Q: What does DFT-r2SCAN give for Ga$_3$O$_6$B in #176?
A: The magnetization M is 0.00 μB/atom.

Task: estimate the r2SCAN+rVV10 result for Zn$_2$Ir$_2$Li in #166.
Answer: magnetization M 0.00 μB/atom

Task: estimate the r2SCAN+rVV10 result for SnCsIBr$_2$ in #127.
Answer: magnetization M 0.00 μB/atom

Q: What does DFT-r2SCAN give for PdNi$_2$Ge in #140?
A: The magnetization M is 0.00 μB/atom.